DFT results

BiCu$_{2}$Y$_{2}$ (space group P4/mbm) / r²SCAN / Y 4d partial density of states at the Fermi level per eV per Y atom 0.64 / Cu 3d partial density of states at the Fermi level per eV per Cu atom 0.050 / Bi 6s partial density of states at the Fermi level per eV per Bi atom 0.015 / Bi 6p partial density of states at the Fermi level per eV per Bi atom 0.093
Sn$_{2}$ZnAuCa$_{2}$ (space group P-6m2) / r²SCAN / Ca 3d partial density of states at the Fermi level per eV per Ca atom 0.38 / Au 5d partial density of states at the Fermi level per eV per Au atom 0.18 / Zn 3d partial density of states at the Fermi level per eV per Zn atom 0.011 / Sn 5s partial density of states at the Fermi level per eV per Sn atom 0.009 / Sn 5p partial density of states at the Fermi level per eV per Sn atom 0.89
Zn$_{2}$PtMg$_{8}$ (space group C2/m) / r²SCAN / Pt 5d partial density of states at the Fermi level per eV per Pt atom 0.097 / Zn 3d partial density of states at the Fermi level per eV per Zn atom 0.003
LaPd2GaSi (space group P4/nmm) / r²SCAN / La 5d partial density of states at the Fermi level per eV per La atom 0.95 / La 4f partial density of states at the Fermi level per eV per La atom 0.094 / Pd 4d partial density of states at the Fermi level per eV per Pd atom 0.31 / Ga 4s partial density of states at the Fermi level per eV per Ga atom 0.032 / Ga 4p partial density of states at the Fermi level per eV per Ga atom 0.63 / Si 3p partial density of states at the Fermi level per eV per Si atom 0.67
In$_{4}$Au$_{3}$Pd$_{4}$ (space group Immm) / r²SCAN / Pd 4d partial density of states at the Fermi level per eV per Pd atom 0.20 / Au 5d partial density of states at the Fermi level per eV per Au atom 0.060 / In 5s partial density of states at the Fermi level per eV per In atom 0.096 / In 5p partial density of states at the Fermi level per eV per In atom 0.32
Au$_{5}$Cu$_{4}$Ta (space group P4/mmm) / r²SCAN / Ta 5d partial density of states at the Fermi level per eV per Ta atom 1.03 / Cu 3d partial density of states at the Fermi level per eV per Cu atom 0.10 / Au 5d partial density of states at the Fermi level per eV per Au atom 0.11
MgNi3N (space group Pm-3m) / r²SCAN / Ni 3d partial density of states at the Fermi level per eV per Ni atom 0.72 / N 2p partial density of states at the Fermi level per eV per N atom 0.46
Mg2NiCu (space group Fm-3m) / r²SCAN / Ni 3d partial density of states at the Fermi level per eV per Ni atom 0.57 / Cu 3d partial density of states at the Fermi level per eV per Cu atom 0.068
Ni2IrPd (space group R-3m) / r²SCAN / Ni 3d partial density of states at the Fermi level per eV per Ni atom 0.71 / Ir 5d partial density of states at the Fermi level per eV per Ir atom 0.72 / Pd 4d partial density of states at the Fermi level per eV per Pd atom 0.55
YbNi4P2 (space group P42/mnm) / r²SCAN / Yb 5d partial density of states at the Fermi level per eV per Yb atom 0.42 / Yb 4f partial density of states at the Fermi level per eV per Yb atom 1.18 / Ni 3d partial density of states at the Fermi level per eV per Ni atom 0.76 / P 3p partial density of states at the Fermi level per eV per P atom 0.42
AlGa$_{8}$Ag$_{2}$ (space group C2/m) / r²SCAN / Ag 4d partial density of states at the Fermi level per eV per Ag atom 0.057 / Ga 4s partial density of states at the Fermi level per eV per Ga atom 0.080 / Ga 4p partial density of states at the Fermi level per eV per Ga atom 0.27 / Al 3p partial density of states at the Fermi level per eV per Al atom 0.19
ZnPdRhMn (space group F-43m) / r²SCAN / Mn 3d partial density of states at the Fermi level per eV per Mn atom 0.21 / Rh 4d partial density of states at the Fermi level per eV per Rh atom 0.33 / Pd 4d partial density of states at the Fermi level per eV per Pd atom 0.11 / Zn 3d partial density of states at the Fermi level per eV per Zn atom 0.008
GaCoV (space group P-62m) / r²SCAN / V 3d partial density of states at the Fermi level per eV per V atom 0.60 / Co 3d partial density of states at the Fermi level per eV per Co atom 0.44 / Ga 4s partial density of states at the Fermi level per eV per Ga atom 0.005 / Ga 4p partial density of states at the Fermi level per eV per Ga atom 0.11
Cu$_{2}$PtSr (space group Pmmn) / r²SCAN / Sr 4d partial density of states at the Fermi level per eV per Sr atom 0.29 / Pt 5d partial density of states at the Fermi level per eV per Pt atom 0.18 / Cu 3d partial density of states at the Fermi level per eV per Cu atom 0.091
FeHfGe (space group I4/mmm) / r²SCAN / Hf 5d partial density of states at the Fermi level per eV per Hf atom 0.60 / Fe 3d partial density of states at the Fermi level per eV per Fe atom 0.59 / Ge 4s partial density of states at the Fermi level per eV per Ge atom 0.015 / Ge 4p partial density of states at the Fermi level per eV per Ge atom 0.14
FeCo6Zn (space group P-6m2) / r²SCAN / Fe 3d partial density of states at the Fermi level per eV per Fe atom 0.75 / Co 3d partial density of states at the Fermi level per eV per Co atom 0.87 / Zn 3d partial density of states at the Fermi level per eV per Zn atom 0.024
CuNi (space group I4$_{1}$/amd) / r²SCAN / Ni 3d partial density of states at the Fermi level per eV per Ni atom 1.70 / Cu 3d partial density of states at the Fermi level per eV per Cu atom 0.23
RuNiFeNb (space group Pmmm) / r²SCAN / Nb 4d partial density of states at the Fermi level per eV per Nb atom 0.34 / Fe 3d partial density of states at the Fermi level per eV per Fe atom 0.67 / Ni 3d partial density of states at the Fermi level per eV per Ni atom 0.34 / Ru 4d partial density of states at the Fermi level per eV per Ru atom 0.41
Fe$_{7}$Y$_{2}$ (space group R-3m) / r²SCAN / Y 4d partial density of states at the Fermi level per eV per Y atom 0.38 / Fe 3d partial density of states at the Fermi level per eV per Fe atom 0.54
Bi$_{2}$Sn$_{2}$Hg (space group P4/mbm) / r2SCAN+rVV10 / Hg 5d partial density of states at the Fermi level per eV per Hg atom 0.009 / Sn 5s partial density of states at the Fermi level per eV per Sn atom 0.087 / Sn 5p partial density of states at the Fermi level per eV per Sn atom 0.33 / Bi 6s partial density of states at the Fermi level per eV per Bi atom 0.031 / Bi 6p partial density of states at the Fermi level per eV per Bi atom 0.55
half-Heusler PbAuHo / r²SCAN / Ho 5d partial density of states at the Fermi level per eV per Ho atom 0.070 / Au 5d partial density of states at the Fermi level per eV per Au atom 0.005 / Pb 6s partial density of states at the Fermi level per eV per Pb atom 0.00 / Pb 6p partial density of states at the Fermi level per eV per Pb atom 0.021
Sc$_{2}$Dy$_{3}$S$_{7}$ (space group C2/m) / r²SCAN / Dy 5d partial density of states at the Fermi level per eV per Dy atom 0.18 / Sc 3d partial density of states at the Fermi level per eV per Sc atom 0.31 / S 3p partial density of states at the Fermi level per eV per S atom 0.019
Ir$_{9}$LaSr$_{2}$ (space group R-3m) / r²SCAN / Sr 4d partial density of states at the Fermi level per eV per Sr atom 0.16 / La 5d partial density of states at the Fermi level per eV per La atom 0.24 / La 4f partial density of states at the Fermi level per eV per La atom 0.077 / Ir 5d partial density of states at the Fermi level per eV per Ir atom 0.92
Zn$_{2}$AuTi (space group F-43m) / r²SCAN / Ti 3d partial density of states at the Fermi level per eV per Ti atom 1.26 / Au 5d partial density of states at the Fermi level per eV per Au atom 0.13 / Zn 3d partial density of states at the Fermi level per eV per Zn atom 0.008
Al$_{5}$Pd$_{2}$Sr (space group Immm) / r²SCAN / Sr 4d partial density of states at the Fermi level per eV per Sr atom 0.30 / Pd 4d partial density of states at the Fermi level per eV per Pd atom 0.14 / Al 3p partial density of states at the Fermi level per eV per Al atom 0.27
AmYN$_{2}$ (space group R-3m) / r²SCAN / Y 4d partial density of states at the Fermi level per eV per Y atom 0.17 / Am 6d partial density of states at the Fermi level per eV per Am atom 0.12 / Am 5f partial density of states at the Fermi level per eV per Am atom 1.36 / N 2p partial density of states at the Fermi level per eV per N atom 0.13
Sc2Ir3Ga (space group P63/mmc) / r²SCAN / Sc 3d partial density of states at the Fermi level per eV per Sc atom 0.29 / Ir 5d partial density of states at the Fermi level per eV per Ir atom 0.47 / Ga 4s partial density of states at the Fermi level per eV per Ga atom 0.021 / Ga 4p partial density of states at the Fermi level per eV per Ga atom 0.26
Cr$_{3}$Ti$_{2}$Si (space group P6$_{3}$/mmc) / r²SCAN / Ti 3d partial density of states at the Fermi level per eV per Ti atom 0.96 / Cr 3d partial density of states at the Fermi level per eV per Cr atom 0.81 / Si 3p partial density of states at the Fermi level per eV per Si atom 0.17
AmCoCsSe$_{3}$ (space group Cmcm) / r2SCAN+rVV10 / Co 3d partial density of states at the Fermi level per eV per Co atom 0.57 / Am 6d partial density of states at the Fermi level per eV per Am atom 0.12 / Am 5f partial density of states at the Fermi level per eV per Am atom 1.32 / Se 4p partial density of states at the Fermi level per eV per Se atom 0.14
Co$_{2}$Se$_{3}$ (space group R-3c) / r²SCAN / Co 3d partial density of states at the Fermi level per eV per Co atom 0.33 / Se 4p partial density of states at the Fermi level per eV per Se atom 0.099
La6PtAg5 (space group Cmmm) / r²SCAN / La 5d partial density of states at the Fermi level per eV per La atom 1.01 / La 4f partial density of states at the Fermi level per eV per La atom 0.12 / Pt 5d partial density of states at the Fermi level per eV per Pt atom 0.18 / Ag 4d partial density of states at the Fermi level per eV per Ag atom 0.066
IrCd$_{2}$Na$_{3}$O$_{6}$ (space group C2/m) / r²SCAN / Cd 4d partial density of states at the Fermi level per eV per Cd atom 0.004 / Ir 5d partial density of states at the Fermi level per eV per Ir atom 0.50 / O 2p partial density of states at the Fermi level per eV per O atom 0.057